Rb3BiSe3 (rubidium bismuth selenide) (space group P213), (210) facet, terminated by Bi over Rb | r²SCAN+rVV10 | occupied surface-state energy relative to the VBM: 0.82 eV | onset of empty surface states below the bulk CB edge: 0.46 eV | direction-averaged surface stress (tensile positive): 0.1 N/m
Na3In(PO4)2 (space group C2/m), (100) facet, terminated by half a plane of O over Na | r2SCAN | occupied surface-state energy relative to the VBM: 0.57 eV | onset of empty surface states below the bulk CB edge: 0.48 eV | direction-averaged surface stress (tensile positive): 1.6 N/m
Ba2SeS (space group R-3m), (10-14) facet, terminated by Ba2SeS over Ba2SeS | r²SCAN+rVV10 | occupied surface-state energy relative to the VBM: 0.16 eV | direction-averaged surface stress (tensile positive): 0.7 N/m
MnGa2S4 (manganese gallium sulfide) (space group I-4), (100) facet, terminated by half a plane of S over half a plane of S and MnGa2 | r2SCAN | occupied surface-state energy relative to the VBM: 0.75 eV | direction-averaged surface stress (tensile positive): -0.1 N/m
ScInF6 (scandium indium fluoride) (space group R-3), (01-12) facet, terminated by half a plane of F over 2 F and ScIn | r2SCAN | occupied surface-state energy relative to the VBM: 1.09 eV | onset of empty surface states below the bulk CB edge: 0.54 eV | direction-averaged surface stress (tensile positive): 0.3 N/m
Ca2TaN3 (calcium tantalum nitride) (space group Cmc21), (010) facet, terminated by N over Ca2Ta | r2SCAN | occupied surface-state energy relative to the VBM: 0.30 eV | onset of empty surface states below the bulk CB edge: 1.82 eV | direction-averaged surface stress (tensile positive): 1.1 N/m
Th2S3-type Ti2O3 (space group Pnma), (100) surface, ending in O over Ti | r²SCAN+U | occupied surface-state energy relative to the VBM: 0.13 eV | onset of empty surface states below the bulk CB edge: 0.44 eV | direction-averaged surface stress (tensile positive): 1.5 N/m
BaZn2V2O8 (space group P-3), (10-11) surface, ending in O over Zn | r2SCAN | occupied surface-state energy relative to the VBM: 0.22 eV | direction-averaged surface stress (tensile positive): 0.3 N/m
half-Heusler TiNiSn, (110) facet, terminated by TiNiSn over TiNiSn | r2SCAN | occupied surface-state energy relative to the VBM: 0.18 eV | onset of empty surface states below the bulk CB edge: 0.15 eV | direction-averaged surface stress (tensile positive): 1.1 N/m
BaSrSnSe4 (space group Ama2), (100) surface, ending in half a plane of Ba over Se | r²SCAN+rVV10 | occupied surface-state energy relative to the VBM: 0.35 eV | direction-averaged surface stress (tensile positive): 0.1 N/m
CuIn2AsTe2 (space group I-4m2), (100) surface, ending in CuIn2AsTe2 over CuIn2AsTe2 | r²SCAN+rVV10 | occupied surface-state energy relative to the VBM: 0.34 eV | direction-averaged surface stress (tensile positive): 0.4 N/m
LuWO4Cl (space group P-1), (010) facet, terminated by Cl over O | r2SCAN | occupied surface-state energy relative to the VBM: 0.14 eV | direction-averaged surface stress (tensile positive): 0.4 N/m
Sr3Ni2O6 (space group R-3c), (11-20) surface, ending in 2 Sr over 2 O | r²SCAN+U | occupied surface-state energy relative to the VBM: 0.37 eV | direction-averaged surface stress (tensile positive): 1.8 N/m
ZnAlON (space group Pca21), (120) facet, terminated by ZnAlON over ZnAlON | r2SCAN | occupied surface-state energy relative to the VBM: 0.54 eV | onset of empty surface states below the bulk CB edge: 0.14 eV | direction-averaged surface stress (tensile positive): -1.5 N/m
CaFe2(P2O7)2 (space group P-1), (001) facet, terminated by half a plane of CaFe over O | r²SCAN+U | occupied surface-state energy relative to the VBM: 0.67 eV | onset of empty surface states below the bulk CB edge: 0.24 eV | direction-averaged surface stress (tensile positive): 0.5 N/m
BiSc2IrO8 (space group Cmmm), (010) surface, ending in 2 O over BiSc2IrO4 | r2SCAN | occupied surface-state energy relative to the VBM: 0.28 eV | direction-averaged surface stress (tensile positive): 1.0 N/m
ZrPN3 (space group C2/c), (22-1) facet, terminated by 2 N over N | r2SCAN | occupied surface-state energy relative to the VBM: 0.56 eV | direction-averaged surface stress (tensile positive): 0.0 N/m
double perovskite Ba2YSbO6 (space group Fm-3m), (111) surface, ending in half a plane of Y over BaO3 | r2SCAN | occupied surface-state energy relative to the VBM: 0.24 eV | onset of empty surface states below the bulk CB edge: 2.78 eV | direction-averaged surface stress (tensile positive): 0.1 N/m
MgHfN2 (magnesium hafnium nitride) (space group R-3m), (10-17) facet, terminated by half a plane of Mg over N | r2SCAN | occupied surface-state energy relative to the VBM: 0.11 eV | direction-averaged surface stress (tensile positive): 1.2 N/m
BaPdS2 (barium palladium sulfide) (space group Cmcm), (010) facet, terminated by Ba over 2 S | r²SCAN+rVV10 | occupied surface-state energy relative to the VBM: 0.12 eV | direction-averaged surface stress (tensile positive): 0.7 N/m
CaCuP4O12 (space group C2/c), (11-1) facet, terminated by O (out of PO) over half a plane of P, 3 O, P (out of PO) and O | r2SCAN | occupied surface-state energy relative to the VBM: 0.36 eV | direction-averaged surface stress (tensile positive): 0.6 N/m
Ag2PdF4 (silver palladium fluoride) (space group I4/mmm), (301) facet, terminated by 2 F (out of AgF2) over Ag (out of AgF2) and Pd | r2SCAN | occupied surface-state energy relative to the VBM: 0.18 eV | direction-averaged surface stress (tensile positive): 0.3 N/m
La4MnOS6 (space group P63mc), (11-20) facet, terminated by S over LaS and La2MnOS2 | r2SCAN | occupied surface-state energy relative to the VBM: 0.18 eV | direction-averaged surface stress (tensile positive): 0.1 N/m
Sr6YFe(BO3)6 (space group R-3), (11-20) surface, ending in SrO over Sr | r²SCAN+U | occupied surface-state energy relative to the VBM: 0.29 eV | direction-averaged surface stress (tensile positive): 0.6 N/m